DFT results

formula; system; theory; remark; result
gas-phase reaction WO2Cl2 + H2O2 → WO2(OOH)Cl + HCl; -; ωB97M-V//ωB97X-D3(BJ); this method missed its lab check on activation energies; ΔH‡ (298 K, singlet path, vs. separated reactants) 35.9 kJ mol⁻¹
product adduct in the gas-phase ligand-exchange reaction of VOCl3 with AlH(CH3)2 to give VH(O)Cl2 and Al(CH3)2Cl; multiplicity: singlet; ωB97M-V//ωB97X-D3(BJ); not checked against measurements; ΔH_298 with respect to the isolated reactants -135.7 kJ mol⁻¹